DFT-PBE run on (010)-oriented orthorhombic Ca2AgSi surface [Amm2], 3.9 Å thin film finished: surface energy σ = 0.65 J m-2
PET-OMAD-S (machine-learned potential) run on (11-20)-oriented rhombohedral ordered Mg0.4Zn0.6S surface [R3m], 3.9 Å thin film finished: surface energy σ = 0.44 J m-2
DFT (r2SCAN) run on (11-20)-oriented rhombohedral Li2HCl surface [R-3m], 5.0 Å thin film finished: surface energy σ = 0.42 J m-2
PET-OMAD-S (machine-learned potential) run on (11-20)-oriented rhombohedral ordered Ga0.5Al0.5Sb surface [R3m], 4.4 Å thin film finished: surface energy σ = 0.50 J m-2
PET-OMAD-S+D3(BJ) (machine-learned potential) run on (11-20)-oriented trigonal ordered ZnS0.5Se0.5 surface [P3m1], 5.8 Å thin film finished: surface energy σ = 0.68 J m-2
PET-MAD-S 1.6 (machine-learned potential) run on (0001)-oriented β-Sn3N4 surface, 8.7 Å thin film finished: surface energy σ = 1.73 J m-2
DFT (LDA) run on (11-20)-oriented rhombohedral ScGaO3 surface [R3c], 7.7 Å thin film (remark: doubtful: it includes the strain energy of another functional's geometry) finished: surface energy σ = 1.67 J m-2
DFT (LDA) run on RuRhCoAl3 [Amm2], (010) surface, 6.2 Å film (remark: doubtful: it includes the strain energy of another functional's geometry) finished: surface energy σ = 2.60 J m-2